According to PBE0-D3(BJ)//ωB97X-D3(BJ), O atom elimination from MoOI2 upon gas-phase electron capture to leave the MoI2⁻ anion (remark: not checked against measurements) has a thermodynamic threshold energy at 0 K of 3.51 eV.